DFT results

C15 LaMg2
functional: r²SCAN
electronic DOS in a window of about ±0.2 eV centered on the Fermi energy: 0.831 states/eV per atom

tetragonal BaCaIr2N2 (P-4m2, #115)
functional: r²SCAN
electronic DOS in a window of about ±0.2 eV centered on the Fermi energy: 0.290 states/eV per atom
unscreened plasma energy averaged over polarisation directions: 5.337 eV
ħω_p,ab: 6.487 eV
directionally averaged resistivity–mean free path product: 15.18 10⁻¹⁶ Ω m²
(ρλ)_ab: 10.40 10⁻¹⁶ Ω m²

rhombohedral ZrTiNSe (R3m, #160), cell parameters taken from ZrTiCSe
functional: AM05
electronic DOS in a window of about ±0.2 eV centered on the Fermi energy: 0.585 states/eV per atom
mean Fermi speed: 3.943 10⁵ m/s

monoclinic Ge4Si3C (Pm, #6), ε_biax = -1.2% in the (100) plane
functional: HSE06
electronic DOS in a window of about ±0.2 eV centered on the Fermi energy: 0.052 states/eV per atom
strain energy per atom: 3.706 meV per atom
average of the two in-plane principal stresses (tension taken as positive): -2.735 GPa

cubic LiCu3 (Pm-3m, #221), under +2.4% shear between [110] and [001]
functional: HSE06
electronic DOS in a window of about ±0.2 eV centered on the Fermi energy: 0.303 states/eV per atom
strain energy per atom: 1.173 meV per atom
shear stress σs: 1.401 GPa

tetragonal TaTiNb4Si4 (P4/m, #83), (001) biaxial strain, ε∥ = +1%, ε⊥ = 0
functional: GGA-PBEsol
electronic DOS in a window of about ±0.2 eV centered on the Fermi energy: 0.570 states/eV per atom
strain energy per atom: 4.619 meV per atom
average of the two in-plane principal stresses (tension taken as positive): 4.667 GPa

hexagonal ZnWN2 (P63mc, #186)
functional: GGA-PBEsol
electronic DOS in a window of about ±0.2 eV centered on the Fermi energy: 0.041 states/eV per atom
Voigt–Reuss–Hill shear modulus: 133.5 GPa
E_VRH: 343.2 GPa
elastic stiffness c11: 490.6 GPa
elastic stiffness c12: 148.5 GPa
elastic stiffness c13: 118.7 GPa

rhombohedral Sc2SeP (R-3m, #166)
functional: HSE06
electronic DOS in a window of about ±0.2 eV centered on the Fermi energy: 0.318 states/eV per atom
mean Fermi speed: 6.714 10⁵ m/s

Ru3Ni2 (Cmmm)
functional: r²SCAN
electronic DOS in a window of about ±0.2 eV centered on the Fermi energy: 1.266 states/eV per atom
Voigt–Reuss–Hill shear modulus: 126.8 GPa
E_VRH: 331.2 GPa
Poisson's ratio (Voigt–Reuss–Hill average): 0.306
polycrystalline longitudinal sound velocity: 6.344 km/s
polycrystalline transverse sound velocity: 3.354 km/s

rhombohedral Sn2Ge3 (R-3m, #166)
functional: SCAN
electronic DOS in a window of about ±0.2 eV centered on the Fermi energy: 0.083 states/eV per atom

tetragonal NbRh2Hg (I4/mmm, #139), ε_biax = +2% in the (001) plane
functional: HSE12
electronic DOS in a window of about ±0.2 eV centered on the Fermi energy: 0.312 states/eV per atom
mean Fermi speed: 6.825 10⁵ m/s
strain energy per atom: 8.222 meV per atom
average of the two in-plane principal stresses (tension taken as positive): 3.989 GPa

orthorhombic VTi3C4 (Cmmm, #65)
functional: r²SCAN
electronic DOS in a window of about ±0.2 eV centered on the Fermi energy: 0.299 states/eV per atom